harmonic transition-state theory on optB88-vdW//rev-vdW-DF2 run on reaction TiCpCl2* → TiCl2* + (Cp)* on Si/Ti-terminated Ti5Si3(0001) (remark: the same calculation in rev-vdW-DF2 missed its lab check on barriers; the program warned about an electronic state) finished: log10 of the reverse rate coefficient in s⁻¹ per surface site at 300 °C, for unit coverages of the reacting species = 8.6
harmonic transition-state theory on rev-vdW-DF2 run on decomposition of HI* to H* and I* on the (111) surface of NiSi2, Si-terminated and precovered with 6.9 I per nm², slab area 1.15 × 10⁻¹⁴ cm² per cell (remark: this method missed its lab check on clean surfaces' barriers) finished: log10 of the reverse rate coefficient in s⁻¹ per surface site at 300 °C, for unit coverages of the reacting species = 2.1
harmonic transition-state theory on rev-vdW-DF2 run on reaction TaH2(NH3)Cp2* → TaH2(NH2)Cp2* + H* on N-terminated ε-TaN(10-11) (remark: this method missed its lab check on barriers; the saddle is mainly another motion than the bond's breaking) finished: log10 of the reverse rate coefficient in s⁻¹ per surface site at 300 °C, for unit coverages of the reacting species = -10.6
harmonic transition-state theory on rev-vdW-DF2 run on the reaction IrH(PF3)4* → IrH(PF3)3* + PF3* on Ir(111) precovered with 5.0 P per nm², 1.61 nm² cell (remark: this method missed its lab check on clean surfaces' barriers; the surface itself rearranges; the layer rearranges into a higher form than its reference, and a lower one may exist) finished: log10 of the reverse rate coefficient in s⁻¹ per surface site at 300 °C, for unit coverages of the reacting species = -5.3
harmonic transition-state theory on r2SCAN+rVV10//rev-vdW-DF2 run on reaction HfCl4* + SiI3* → HfCl3* + SiClI3* on Si-terminated HfSi(210) (axes b < c < a) (remark: the same calculation in rev-vdW-DF2 missed its lab check on barriers; an adsorbate has partly split; a pose with a barely broken bond is lower; close to its periodic image, so may depend on the cell's size; the barrier may be too low, as DFT didn't follow the whole path; a much lower path may exist) finished: log10 of the reverse rate coefficient in s⁻¹ per surface site at 300 °C, for unit coverages of the reacting species = 3.3
harmonic transition-state theory on r2SCAN+rVV10//rev-vdW-DF2 run on reaction Si3H8* → SiH3SiH2* + SiH3* on Si-terminated MnP-type RhSi(011) (axes b < a < c) precovered with 4.4 PF3 per nm², slab area 1.58 × 10⁻¹⁴ cm² per cell (remark: the same calculation in rev-vdW-DF2 missed its lab check on clean surfaces' barriers; an adsorbed state may be short-lived; only an estimate, as no saddle converged) finished: log10 of the reverse rate coefficient in s⁻¹ per surface site at 300 °C, for unit coverages of the reacting species = 1.0
harmonic transition-state theory on rev-vdW-DF2 run on reaction SiH3CH3* → CH3* + SiH3* on Ru/Si-terminated CsCl-type RuSi(110) precovered with 3.1 PF3 per nm², slab area 0.97 × 10⁻¹⁴ cm² per cell (remark: this method missed its lab check on clean surfaces' barriers; the surface itself rearranges) finished: log10 of the reverse rate coefficient in s⁻¹ per surface site at 300 °C, for unit coverages of the reacting species = 7.0, log10 of the reactive sticking coefficient at 300 °C, neglecting site blocking by the layer = -3.4
harmonic transition-state theory on RPBE//rev-vdW-DF2 run on the reaction CH3OH* → CH3* + OH* on Mo(110) precovered with 6.2 I per nm², 1.12 nm² cell (remark: only an estimate, as no saddle converged) finished: log10 of the reverse rate coefficient in s⁻¹ per surface site at 300 °C, for unit coverages of the reacting species = -2.8, log10 of the reactive sticking coefficient at 300 °C, neglecting site blocking by the layer = -15.1
harmonic transition-state theory on optB88-vdW//rev-vdW-DF2 run on SiH2I2* → SiH2I* + I* on Br-precovered, Si-terminated TaSi2(10-12) (7.9 Br/nm²), slab area 1.53 × 10⁻¹⁴ cm² per cell (remark: the same calculation in rev-vdW-DF2 missed its lab check on clean surfaces' barriers; the surface itself rearranges; the layer rearranges into a higher form than its reference, and a lower one may exist; an adsorbed state may be short-lived; the layer has a lower arrangement that the search missed; may include a further rebuilding of the surface; only an estimate, as no saddle converged) finished: log10 of the reverse rate coefficient in s⁻¹ per surface site at 300 °C, for unit coverages of the reacting species = -3.7
harmonic transition-state theory on r2SCAN+rVV10//rev-vdW-DF2 run on surface reaction SiH2I2* → SiHI2* + H* on nickel-terminated δ-Ni2Si(100) (axes b < a < c) precovered with 5.7 chlorine atoms/nm², slab area 1.05 × 10⁻¹⁴ cm² per cell (remark: the same calculation in rev-vdW-DF2 missed its lab check on clean surfaces' barriers) finished: log10 of the reverse rate coefficient in s⁻¹ per surface site at 300 °C, for unit coverages of the reacting species = 6.0, log10 of the reactive sticking coefficient at 300 °C, neglecting site blocking by the layer = 0.0
harmonic transition-state theory on RPBE//rev-vdW-DF2 run on reaction Ru(EtCp)2* + O* → Ru(cyclo[C(CHCH3)CHCHCHCH])(EtCp)* + OH* on Ru(10-11) (remark: an adsorbate's ring lies on the surface, and has nearly left its metal; a lower path, on which other bonds change too, may exist; the barrier may be too low, as DFT didn't follow the whole path) finished: log10 of the reverse rate coefficient in s⁻¹ per surface site at 300 °C, for unit coverages of the reacting species = -9.6
harmonic transition-state theory on rev-vdW-DF2 run on reaction of adsorbed CoCl2 with adsorbed hydrogen to form adsorbed CoCl and adsorbed HCl on Co/Si-terminated CoSi(100) carrying 15.4 preadsorbed H atoms per nm², slab area 1.17 × 10⁻¹⁴ cm² per cell (remark: this method missed its lab check on clean surfaces' barriers; the program warned about an electronic state; no saddle, and the path may rise further) finished: log10 of the reverse rate coefficient in s⁻¹ per surface site at 300 °C, for unit coverages of the reacting species = 4.6
harmonic transition-state theory on RPBE//rev-vdW-DF2 run on SiHCl3* → SiHCl2* + Cl* on I-precovered, Si-terminated Mo3Si(110) (5.9 I/nm²), slab area 1.35 × 10⁻¹⁴ cm² per cell (remark: an adsorbed state may be short-lived; the layer rearranges into a higher form than its reference, and a lower one may exist; only an estimate, as no saddle converged) finished: log10 of the reverse rate coefficient in s⁻¹ per surface site at 300 °C, for unit coverages of the reacting species = 10.2
harmonic transition-state theory on r2SCAN+rVV10//rev-vdW-DF2 run on the reaction AlH2(dmap)* → AlH2* + dmap* on Al/Cu-terminated θ-CuAl2(101), dmap: 1-dimethylamino-2-propoxide (remark: the same calculation in rev-vdW-DF2 missed its lab check on barriers; the barrier may be far too high, as the path may not begin at the reactant's lowest pose; DFT didn't follow the whole path) finished: log10 of the reverse rate coefficient in s⁻¹ per surface site at 300 °C, for unit coverages of the reacting species = 8.0, log10 γ at 300 °C, γ = reaction probability per gas-surface collision = 0.0
harmonic transition-state theory on r2SCAN+rVV10//rev-vdW-DF2 run on the reaction TiCp2* → Ti(Cp)* + (Cp)* on Si/Ti-terminated C54-TiSi2(131) (axes a < b < c) (remark: the same calculation in rev-vdW-DF2 missed its lab check on barriers) finished: log10 of the reverse rate coefficient in s⁻¹ per surface site at 300 °C, for unit coverages of the reacting species = 2.6
harmonic transition-state theory on RPBE//rev-vdW-DF2 run on step in which adsorbed PtF6 and adsorbed Zn react to give adsorbed PtF5 and adsorbed ZnF on Pt(111) (remark: a lower minimum than the products' lies just after the saddle; no saddle was found on the path) finished: log10 of the reverse rate coefficient in s⁻¹ per surface site at 300 °C, for unit coverages of the reacting species = -0.6